Pb3Sn2Se5 in R-3m | HISS | computed lowest direct bandgap 0.369 eV
InGaAlSb3 in C222_1 | DD-PBE0+SOC | computed lowest direct bandgap 0.431 eV
NaAgHgGeSSe3 in P1, +1% biaxial strain in the (010) plane | v2-sregTM | computed lowest direct bandgap 0.600 eV
BSb in P42/mnm | HSE06 | computed lowest direct bandgap 1.341 eV
NaIF6 in R-3 | r²SCAN0+SOC | computed lowest direct bandgap 6.096 eV
LiAlS2 in P-4m2 | B3LYP | computed lowest direct bandgap 4.906 eV
CsAu3Se2 in P-3m1, with the lattice vectors of CsAu3Te2 | HSE06 | computed lowest direct bandgap 3.720 eV
CsZnAs in P4/nmm | r²SCAN (remark: doubtful: the gap is so narrow that the bands may be crossed or inverted) | computed lowest direct bandgap 0.055 eV
NaSrAlH6 in F-43m, sheared by +3% between the [001] and [110] axes | HSE06 | computed lowest direct bandgap 3.619 eV | total energy per atom referenced to zero strain 0.817 meV per atom | shear stress σs 0.763 GPa
Al3NP2 in Imm2, pressurized to 5 GPa | B1WC | computed lowest direct bandgap 1.007 eV
CsInI2 in C2/c | HSE06 | computed lowest direct bandgap 3.004 eV
orthorhombic SiS2 in Ibam, uniaxial [010] strain of -1.5% | HSE06+D3(BJ) | computed lowest direct bandgap 4.227 eV